Simulation summary

compound  space group  system  method  remark  work function Φ [eV]
Y2TeSe  P63/mmc  (11-20) surface, 8.2 Å film  DFT-PBEsol  -  3.1
rhombohedral C1 Hf2 Sn1  R3m, no. 160  (11-20) slab, slab thickness = 8.2 Å  DFT-HSE06  -  3.7
orthorhombic Ca3 Ge2 La1  Pmc2_1, no. 26  (110) slab, slab thickness = 4.2 Å  r2SCAN+D3(BJ)-ATM  -  2.7
monoclinic Te2 Zr1  C2/m, no. 12  (110) slab, slab thickness = 10.7 Å  TM  -  4.4
orthorhombic Co1 La1 Sr1  Cmcm, no. 63  (001) slab, slab thickness = 3.9 Å  r2SCAN+SOC  -  2.3
orthorhombic Co3 Ga2 Ge2  Immm, no. 71  (100) slab, slab thickness = 9.7 Å  DFT-r2SCAN  -  4.8
Ta2Nb3Ru  Cmmm  (010) surface, 20.4 Å film  DFT-PBEsol  -  4.5
Pr2Fe2O3Se2  I4/mmm  (100) surface, 3.9 Å film  PBEsol+SOC  -  4.2
MgIrRhAl  F-43m  (110) surface, 8.5 Å film  HSE12s  -  4.4
Ge1 Te3 Ti1  -  neutral point defect Te_Ti in a sheet, 30 atoms/cell  DFT-r2SCAN  -  4.7
tetragonal Ge1 Ti1 V1  I4/mmm, no. 139  (001) slab, slab thickness = 20.8 Å  DFT (LDA)  -  3.8
Ga8 Mg1 Pd6  -  (10-11) surface slab, around 12 Å in thickness, indices relative to the ordered structure's axes, outermost Ga exchanged for In  DFT-HSE06  -  4.3
cubic Cu2 Ga1 Ti1  Fm-3m, no. 225  (110) slab, slab thickness = 8.4 Å  DFT-HSE06  -  4.7
LuPo  Fm-3m  (110) surface, 13.0 Å film  r2SCAN+SOC  -  3.3
trigonal Co1 Mo1 Ni1  P3m1, no. 156  (11-20) slab, slab thickness = 3.9 Å  TM  -  4.3
monoclinic Au2 Pd8 Te1  C2/m, no. 12  (100) slab, slab thickness = 20.6 Å  DFT-PBEsol  -  5.2
tetragonal Fe1 Zn2  I4_1/amd, no. 141  (001) slab, slab thickness = 5.4 Å  DFT-HSE06  doubtful  4.3
tetragonal Ga1 Ge1 Pt2 Y1  P4/nmm, no. 129  (100) slab, slab thickness = 4.1 Å  DFT-r2SCAN  -  3.8
Ag1 Rh1 Ti4  -  (110) surface slab, thickness ≈ 8 Å, Cu substituted for the outermost Rh  DFT-r2SCAN  doubtful  3.9
monoclinic Al2 Ga1 Mg2  P2/m, no. 10  (001) slab, slab thickness = 13.8 Å  DFT-r2SCAN  -  4.2
rhombohedral Co1 Pd1 Si4  R-3m, no. 166  (11-20) slab, slab thickness = 3.9 Å  DFT-r2SCAN  -  4.6
Au2 Nb3  -  (110) surface slab, thickness ≈ 10 Å, V substituted for the outermost Nb  DFT-r2SCAN  -  4.6
Bi1 In1 Mg1 Sn1  -  (110) surface slab, around 7 Å in thickness, indices relative to the ordered structure's axes, outermost In exchanged for Tl  HSE03  doubtful: this k-mesh is coarse for a metal  4.0
orthorhombic Pt1 Ru6 Ta5  Immm, no. 71  (010) slab, slab thickness = 10.2 Å  DFT-PBEsol  -  4.3